Calculated properties

GGA-PBEsol predicts that Bi replacing W (Bi_W) (site 2 of 2) in NbW₂MoS₈ [Pmm2, orthorhombic] (1 in 4) (remark: doubtful: it includes the strain energy of another functional's geometry) has a substitution energy of 5.94 eV.
HSE gives Cd substituting for Ag in BaMg2AgZn [I4mm] (1 in 9) a substitution energy of 0.05 eV.
HSE predicts that S replacing I (S_I) in MgH₄O₂I₂ [C2/m, monoclinic] (1 in 6) has a substitution energy of 2.06 eV.
GGA-PBEsol gives Co replacing Rh (Co_Rh) in SrRhAuGa₂ [Cmme, orthorhombic] (1 in 6) a substitution energy of 1.29 eV.
MACE-MPA-0 (machine-learned potential) gives Sc replacing Ba (Sc_Ba) (site 2 of 2) in BaTiO₃ [C222₁, orthorhombic] (1 in 6) a substitution energy of 0.00 eV.
r²SCAN predicts that In replacing Bi (In_Bi) (next to 8 Bi and 4 Ca) in CaLaBi₆ [P4/mmm, tetragonal] (1 in 24) (remark: doubtful) has a substitution energy of -0.06 eV.
r2SCAN+D3(BJ)-ATM+SOC predicts that Tl substituting for In (site 1 of 2) in Cu2ZnIn2S5 [P1] (1 in 8) has a substitution energy of 1.36 eV.
r2SCAN+SOC predicts that Zn replacing Cd (Zn_Cd) in CdInSbSe [R3m, rhombohedral] (1 in 7) (remark: doubtful: it includes the strain energy of another functional's geometry) has a substitution energy of 0.17 eV.
HSE predicts that Ca replacing Mg (Ca_Mg) in Mg₂In₉Sn [P4/mmm, tetragonal] (1 in 4) has a substitution energy of -1.02 eV.
HSE predicts that Br substituting for Cl in Cs2CdSnCl6 [Fm-3m] (1 in 18) (remark: doubtful: it includes the strain energy of another functional's geometry) has a substitution energy of 0.32 eV.
HSE predicts that P replacing Se (P_Se) (site 2 of 2) in Cu₂Al₂Se₃Te [C2, monoclinic] (1 in 12) has a substitution energy of 1.80 eV.
SevenNet-l3i5 (machine-learned potential) predicts that Cd replacing Al (Cd_Al) (site 1 of 2) in GaAl₃As₄ [I4̄2m, tetragonal] (1 in 12) has a substitution energy of 0.88 eV.